Formula	Space group	Case	Method	Lattice parameter a [Å]	Lattice constant c [Å]	Calculated density [g/cc]	Average distance from each atom to its closest neighbor [Å]	Smallest first-neighbour distance of selenium [Å]	Longest Se–X distance (X = first-shell neighbor) [Å]
rhombohedral Cd8S6SeTe	R3m, No. 160	-1% uniaxial strain along [0001]	r²SCAN	4.249	82.31	5.026	2.567	2.625	2.626